Formula	Space group	Functional	K$_0$ [GPa]
Al$_8$SiO$_{14}$	Pmc2$_1$	r²SCAN+rVV10	132
Ti$_3$PbC	Pm-3m	DFT (LDA)	166
Sc$_4$ZnAl$_3$	Im-3m	DFT (r2SCAN)	82
Ba$_2$Mg$_3$F$_{10}$	C2/m	DFT (r2SCAN)	77
Li3H2	R-3m	r²SCAN+rVV10	27
Ca$_3$SnH$_2$	Cmcm	DFT (r2SCAN)	39
MgZnSnO$_4$	Imma	DFT (r2SCAN)	155
alpha-NaFeO2-type SrHfN$_2$	-	DFT (r2SCAN)	168
Mn$_4$Sb$_2$O$_9$	P-3c1	DFT (r2SCAN)	157
Nb$_2$Se	P4/nmm	r²SCAN+rVV10	83
Tc7Ni9	I4/mmm	DFT (r2SCAN)	252
La$_2$MgGeO$_6$	P2$_1$/c	DFT-PBEsol	150
Ga$_4$Se$_3$S$_2$	C2/m	r²SCAN+rVV10	59
Tm$_6$CoBi$_2$	P-62m	DFT-PBEsol	66
Mn$_2$V$_3$O$_8$	P6$_3$mc	r²SCAN+rVV10	153
AsTeS$_2$	P1	r²SCAN+rVV10	8